First-principles data

## Al7BN8 in Cm, Re on Al's site, an ordered alloy, on the 4b site with 4 N neighbours at a mean 1.90 Å
DFT (r2SCAN) results
remark: this charge state isn't settled
Bader charge of the Re atom in charge state 0: 1.20 e
Bader charge of the Re atom in charge state -2: 0.18 e
Bader charge of the Re atom in charge state -3: -0.39 e